We ran DFT (LDA) on a parallel bilayer of CdI2-type ZnBr2 on PtSe2 in AbC AbC stacking (sites lettered from the bottom, anions in capitals, strained to a common lattice) (remark: not checked against measurements) and found that its perpendicular distance between facing atomic planes of neighbouring layers is 2.999 Å, its potential step (top vacuum minus bottom vacuum) is 289.2 mV, its rigid-layer shear mode frequency is 15.6 cm-1 and its interlayer breathing mode frequency in the rigid-layer approximation is 25.4 cm-1.
When a bilayer of WSiGeN4 (N-Si-N-W-N-Ge-N from the bottom) on WSi2N4 in AbBcBbA BcCaCcB stacking (registry given bottom first, anions in caps, strained to a shared lattice constant a) is calculated with rev-vdW-DF2 (remark: not checked against measurements), the perpendicular distance between facing atomic planes of neighbouring layers is 2.998 Å, the potential step (top vacuum minus bottom vacuum) is -392.9 mV, the rigid-layer shear mode frequency is 14.7 cm-1 and the interlayer breathing mode frequency in the rigid-layer approximation is 26.3 cm-1.
We ran r2SCAN+rVV10 on a bilayer of WSiGeN4 (N-Ge-N-W-N-Si-N from the bottom) on MoSi2N4 in AbBcBbA BcCaCcB stacking (registry given bottom first, anions in caps, strained to a shared lattice constant a) (remark: not checked against measurements) and found that its perpendicular distance between facing atomic planes of neighbouring layers is 2.918 Å, its potential step (top vacuum minus bottom vacuum) is 684.8 mV, its rigid-layer shear mode frequency is 17.8 cm-1, its interlayer breathing mode frequency in the rigid-layer approximation is 30.4 cm-1 and its net number of electrons transferred per unit area from the lower layer to the upper layer is -2.46 ×10¹² cm⁻².